crystal  space group  theory  density of states within about 0.4 eV of the Fermi level [states/eV per atom]
A15 Nb3Al  Pm-3n  DFT (LDA)  1.257